Within r2SCAN on HSE06 geometries, the N-Si pair (NC–SiC) in carbon (C) (space group Fd-3m) (charge 0, spin 1/2, about Cs symmetry, nucleus: C with 3 C at 1.48 to 1.49 Å, with the most spin) (remark: in a test radical the isotropic part was over 25% off the all-electron value) is found to have an isotropic ¹³C hyperfine coupling a of 222 MHz and an axial ¹³C hyperfine coupling b (A∥ = a + 2b) of 71.9 MHz.
Within PBEsol on HSE06 geometries, the Mg-P pair (MgSi–PSi) in 4H-carborundum (space group P6₃mc) (4H polytype, charge +1, spin 1, on the quasi-cubic site of Si and the quasi-cubic site of Si, about C1 symmetry, nucleus: C with 3 Si at 1.85 to 1.87 Å and 1 Mg at 2.14 Å, 3.5 Å from the atom with the most spin) is found to have an isotropic ¹³C hyperfine coupling a of 10.2 MHz, an axial ¹³C hyperfine coupling b (A∥ = a + 2b) of 14.7 MHz and a net spin on the atom (in its Voronoi cell) of 0.327 electrons.